Calculated properties

Compound & Space group & Method & Sommerfeld coefficient γ (r2SCAN, SOC-corrected where applicable) [mJ/(mol K²)] & Anisotropic Eliashberg Tc with the r2SCAN functional (incl. SOC correction, if any) [K] & Electron-phonon coupling constant λ & Superconducting critical temperature T$_c$ from the isotropic Eliashberg equations [K] & λ⟨ω²⟩ (r2SCAN, with any SOC correction) [meV²] & ω$_{log}$ (r2SCAN, with any SOC correction) [meV] \\
\hline
Y5Sb4S & I4/m & Eliashberg theory (on r2SCAN's linear response, with PBEsol's spin-orbit correction) & 6.16 & 0.0 & 0.20 & 0.0 & 56 & 14.2 \\